First-principles data

## Ca-Zn-Al compound CaZn2Al2 (I4/mmm), (100) facet, slab thickness = 4.1 Å
HSE results
calculated bandgap energy: 0.00 eV

## Al6PAs4Sb (Pm), Ge substituting for Sb, 1 in 4
r²SCAN results
remark: doubtful
substitution energy E_sub: 0.83 eV

## Fe-Co-Ni compound FeCoNi3 (R3m), (11-20) facet, slab thickness = 7.4 Å
LDA results
net spin moment: 1.26 Bohr magnetons per atom

## potassium uranium oxide K2UO4 (I4/mmm)
PBEsol+SOC results
calculated largest spacing between adjacent energy levels near the Fermi level: 1.370 eV
calculated HOMO-LUMO energy gap ΔE_HL: 1.370 eV